{"formula": "ZrTi₅", "sg": "P6̄2m", "case": "(101̄0) facet, 13.3 Å thick film", "xc": "DFT (LDA)", "electronic DOS in a window of about ±0.2 eV centered on the Fermi energy [states/eV per atom]": 1.544}
{"formula": "Ti2NbSn", "sg": "Cmcm", "xc": "DFT (PBEsol)", "electronic DOS in a window of about ±0.2 eV centered on the Fermi energy [states/eV per atom]": 0.905}
{"formula": "Au4Al", "sg": "I4/m", "case": "(110) surface, 10.2 Å film", "xc": "r2SCAN+SOC", "remark": "doubtful", "electronic DOS in a window of about ±0.2 eV centered on the Fermi energy [states/eV per atom]": 0.246}
{"formula": "VIr3In2", "sg": "P4/mmm", "case": "(101) surface, 5.6 Å film", "xc": "DFT (r2SCAN)", "electronic DOS in a window of about ±0.2 eV centered on the Fermi energy [states/eV per atom]": 0.683}